Calculated properties

With DFT (PBE), we obtain for Cd<sub>5</sub>S<sub>3</sub>SeTe in Imm2, orthorhombic (at p = 6 GPa) a largest S–ligand distance in the first coordination shell of 2.509 Å and a volume change of -9.546 %.